[RPBE] As2 Ge1 O1 Ti1 (P21) (remark: doubtful: it includes the strain energy of another functional's geometry): formation energy referenced to the Cmc21 phases of Ge2As2O and Ti2As2O = 93.61 meV per atom